r²SCAN run on orthorhombic intermetallic CrFe14Ga in No. 65 finished: density of states at the Fermi energy = 0.56 per eV per atom
r²SCAN run on triclinic intermetallic Ti6Ni5Pt in No. 2 finished: density of states at the Fermi energy = 0.79 per eV per atom
r²SCAN run on trigonal TaHf3C2As2 in No. 156 finished: density of states at the Fermi energy = 0.39 per eV per atom
r²SCAN run on orthorhombic intermetallic Sr2Ni5Zn5 in No. 47 finished: density of states at the Fermi energy = 0.44 per eV per atom
r²SCAN run on tetragonal yttrium iron aluminum boride (YFe2Al2B) in No. 123 finished: density of states at the Fermi energy = 0.49 per eV per atom
r²SCAN run on tetragonal cerium palladium phosphide (CePd2P2) in No. 139 finished: density of states at the Fermi energy = 0.33 per eV per atom
r²SCAN run on monoclinic intermetallic Au2Zn8Ga in No. 12 finished: density of states at the Fermi energy = 0.27 per eV per atom
r²SCAN run on orthorhombic dysprosium ruthenium silicide (Dy3Ru4Si12) in No. 64 finished: density of states at the Fermi energy = 0.21 per eV per atom
r²SCAN run on hexagonal calcium nickel palladium boride (CaNi3PdB) in No. 191 finished: density of states at the Fermi energy = 0.40 per eV per atom
r2SCAN+rVV10 run on hexagonal francium mercury arsenide (FrHgAs) in No. 194 finished: density of states at the Fermi energy = 0.035 per eV per atom
r2SCAN+rVV10 run on orthorhombic rubidium sodium palladium antimonide (RbNaPdSb2) in No. 63 finished: density of states at the Fermi energy = 0.21 per eV per atom
r²SCAN run on YZrZn17 in R3m finished: density of states at the Fermi energy = 0.18 per eV per atom
r²SCAN run on tetragonal ordered Hf0.5Zr1.5Sn in No. 115 finished: density of states at the Fermi energy = 0.66 per eV per atom
r²SCAN run on YbFeNiGe2 in I-4m2 finished: density of states at the Fermi energy = 0.92 per eV per atom
r²SCAN run on B2 CdCa finished: density of states at the Fermi energy = 0.59 per eV per atom
r²SCAN run on UIn3 in Pm-3m finished: density of states at the Fermi energy = 0.46 per eV per atom
r²SCAN run on LaAu5Ge2 in Immm finished: density of states at the Fermi energy = 0.34 per eV per atom
r²SCAN run on orthorhombic Ti2C (dititanium carbide) in No. 60 finished: density of states at the Fermi energy = 0.64 per eV per atom
r²SCAN run on monoclinic intermetallic Y3CoNi3 in No. 12 finished: density of states at the Fermi energy = 0.64 per eV per atom
r²SCAN run on tetragonal intermetallic Ga3Sn5 in No. 123 finished: density of states at the Fermi energy = 0.52 per eV per atom
r²SCAN run on Ca2MgZn3Ge4 in P-4m2 finished: density of states at the Fermi energy = 0.20 per eV per atom
r2SCAN+rVV10 run on orthorhombic indium selenide (In3Se) in No. 44 finished: density of states at the Fermi energy = 0.31 per eV per atom
r²SCAN run on orthorhombic intermetallic MgPt2In in No. 25 finished: density of states at the Fermi energy = 0.25 per eV per atom
r²SCAN run on monoclinic intermetallic Y8FeAg2 in No. 12 finished: density of states at the Fermi energy = 0.69 per eV per atom
r2SCAN+U run on Ba2NiPaO6 in Fm-3m finished: density of states at the Fermi energy = 0.18 per eV per atom
r2SCAN+rVV10 run on hexagonal cerium gold antimonide (CeAuSb) in No. 194 finished: density of states at the Fermi energy = 0.049 per eV per atom
r²SCAN run on tetragonal gallium zirconium sulfide (GaZrS) in No. 129 finished: density of states at the Fermi energy = 0.40 per eV per atom
r²SCAN run on rhombohedral intermetallic Ca2Mg15In2 in No. 166 finished: density of states at the Fermi energy = 0.34 per eV per atom
r²SCAN run on orthorhombic lithium strontium germanide (Li2Sr2Ge3) in No. 63 finished: density of states at the Fermi energy = 0.39 per eV per atom
r2SCAN+rVV10 run on Sr3ZnAs3 in Cmce finished: density of states at the Fermi energy = 0.64 per eV per atom
r²SCAN run on monoclinic zirconium antimonide (Zr2Sb) in No. 12 finished: density of states at the Fermi energy = 0.52 per eV per atom
r²SCAN run on orthorhombic chromium gallium antimonide (CrGa2Sb2) in No. 72 finished: density of states at the Fermi energy = 0.096 per eV per atom